Crystal & System & Functional & Remark & O 1s binding energy shift without final-state effects, relative to the O average in the defect-free film [eV] & Initial-state ΔBE(O 1s) vs. the same atom without the defect [eV] \\
\hline
a-InGaZnO4 model prepared by cooling at 3 K/ps & O atom (bonded to 2 In and 2 Zn; 2.63 Å from the defect) at an O vacancy (charge +2; the missing O was bonded to 1 In, 1 Ga and 1 Zn; nearest metals Zn at 2.2 Å, Ga at 2.5 Å, In at 2.7 Å, Ga at 3.2 Å and In at 3.4 Å) & r2SCAN meta-GGA & not checked against measurements; a learned potential made the glass; without the cell's charged background, about 0.2 eV higher per unit of positive charge; with the core hole its sign may differ & 0.57 & 0.60 \\